compound; symmetry; system; theory; remark; result
Au; Fm-3m; (110) surface, 22.9 Å film; LDA; -; "avg. NN distance rNN 2.821 angstrom; slab thickness between the outermost nuclei 21.25 angstrom; separation of the closest pair of atoms 2.770 angstrom"
Fe2TeSe; R-3m; (11-20) surface, 5.5 Å film; PBEsol; doubtful; "avg. NN distance rNN 2.338 angstrom; slab thickness between the outermost nuclei 3.882 angstrom; separation of the closest pair of atoms 2.187 angstrom"
GaAlN2; P3m1; (11-20) surface, 6.3 Å film; PBEsol; -; "avg. NN distance rNN 1.843 angstrom; slab thickness between the outermost nuclei 4.821 angstrom; separation of the closest pair of atoms 1.797 angstrom"
marcasite-type sodium superoxide(010) surface; -; 13.9 Å film; PBEsol; -; "avg. NN distance rNN 1.669 angstrom; slab thickness between the outermost nuclei 12.13 angstrom; separation of the closest pair of atoms 1.334 angstrom"
GST124(10-11) surface; R-3m; 11.3 Å film; PBEsol; -; "avg. NN distance rNN 2.849 angstrom; slab thickness between the outermost nuclei 11.07 angstrom; separation of the closest pair of atoms 2.696 angstrom"
tungsten disilicide; -; (001) slab, about 12 Å thick, with Ge for the outermost Si; PBE; -; "avg. NN distance rNN 2.623 angstrom; height difference Δz between the highest and lowest atoms 10.83 angstrom; dNN between a substituted site and the rest of the film 2.743 angstrom"
anti-ThCr2Si2-type Ce2BiO2; I4/mmm; (101) surface, 7.7 Å film; PBE; -; "avg. NN distance rNN 2.459 angstrom; slab thickness between the outermost nuclei 5.989 angstrom; separation of the closest pair of atoms 2.197 angstrom"
L10 NiCu; P4/mmm; (101) surface, 6.0 Å film; LDA; -; "avg. NN distance rNN 2.400 angstrom; slab thickness between the outermost nuclei 4.042 angstrom; separation of the closest pair of atoms 2.372 angstrom"